Computed values

(001) Rh$_{5}$CuAl$_{6}$ surface (Immm), 12.8 Å thick film / DFT-PBEsol / surface energy 1.8 J/m2
(10$\bar{1}$0) LaAg$_{3}$Sb$_{2}$ surface (P$\bar{3}$m1), 16.0 Å thick film / mBEEF (remark: doubtful: it includes the strain energy of another functional's geometry) / surface energy 0.7 J/m2
(010) IrSb$_{2}$ surface (P2$_{1}$/c), 9.8 Å thick film / DFT-HSE06 (remark: doubtful: it includes the strain energy of another functional's geometry) / surface energy 1.3 J/m2
FeCo3Pd2 (P3m1), (11-20) surface, 3.9 Å film / DFT (LDA) (remark: doubtful: it includes the strain energy of another functional's geometry) / surface energy 2.7 J/m2
(10$\bar{1}$1) Sn$_{4}$Bi$_{2}$P surface (R$\bar{3}$m), 7.4 Å thick film / DFT-PBEsol / surface energy 0.4 J/m2
(110) Pd$_{8}$In surface (I4/mmm), 11.8 Å thick film / BEEF-vdW (remark: doubtful: it includes the strain energy of another functional's geometry) / surface energy 1.4 J/m2
(10$\bar{1}$0) TiNb$_{2}$C surface (P6$_{3}$/mmc), 10.6 Å thick film / r2SCAN+SOC (remark: doubtful: it includes the strain energy of another functional's geometry) / surface energy 2.7 J/m2
(010) Ag$_{4}$CuIn surface (Amm2), 7.4 Å thick film / DFT-HSE06 (remark: doubtful: it includes the strain energy of another functional's geometry) / surface energy 0.8 J/m2
(100) LaPtAuAl$_{2}$ surface (P4/nmm), 6.6 Å thick film / r2SCAN+SOC (remark: doubtful: it includes the strain energy of another functional's geometry) / surface energy 1.3 J/m2
(010) Mg$_{2}$ZnSi surface (Amm2), 9.7 Å thick film / MS-PBEl (remark: doubtful: it includes the strain energy of another functional's geometry) / surface energy 0.9 J/m2
BaZn2Sb2 (P4/nmm), (100) surface, 10.1 Å film / DFT (LDA) (remark: doubtful: it includes the strain energy of another functional's geometry) / surface energy 0.6 J/m2
(100) Ba$_{2}$As surface (I4/mmm), 7.4 Å thick film / HSEsol (remark: doubtful: it includes the strain energy of another functional's geometry) / surface energy 0.4 J/m2